DFT results

Ba$_{4}$SbTe$_{2}$Cl(100) (I4/mmm) (13.7 Å film) was studied in r²SCAN+D3(BJ)-ATM, where its calculated band gap equals 0.95 eV.
Within DFT (PBEsol), Zn incorporated on the Al sublattice (Zn$_{Al}$) (next to 6 Al, 4 Co and 4 Cu) in RuCoCu$_{2}$Al$_{4}$ (P4mm) (1 in 16) is found to have a density of states within about 0.4 eV of the Fermi level of 0.347 states/eV per atom, a spin polarisation near the Fermi level of 0.31 %, a net spin moment of the cell of 0.221 μB and a largest spin moment on one atom of 0.078 μB.